| crystal | system | functional | remark | lowest-formation-energy charge state with the Fermi level at the valence band edge of 4H-SiC [e] | equilibrium defect charge with EF aligned to the bottom of the conduction band of 4H-SiC [e] |
|---|---|---|---|---|---|
| interstitial H near the interface of nitrided SiO2 on 4H-SiC(11-20) | 0.2 Å into the 4H-SiC from interface 1, bonded to 1 N at charge +1, bonded to 1 Si at charge -1 | r²SCAN | one site in one model; shallow levels aren't counted | 1 | -1 |